Calculated properties

Calculations on CoYGe (P4/nmm, No. 129) with r2SCAN yield a net magnetization of 0.0 Bohr magnetons per atom.
With r2SCAN+rVV10, we obtain for PtSeS (P3m1) a net magnetization of 0.0 Bohr magnetons per atom.
With r2SCAN, we obtain for AlV2Ti2C3 (P6_3/mmc, No. 194) a net magnetization of 0.0 Bohr magnetons per atom.
Calculations on Ca2InAl2Si3O12F (P21/m) with r2SCAN yield a net magnetization of 0.0 Bohr magnetons per atom.